Computed values

compound & space group & case & method & formation enthalpy [eV] \\
\hline
Ir$_{2}$La$_{5}$Sb & #69 & neutral $\mathrm{V_{La}}$ (3-fold site), relative to the pure elements, supercell of 32 atoms & r2SCAN+D3(BJ)-ATM & 1.84 \\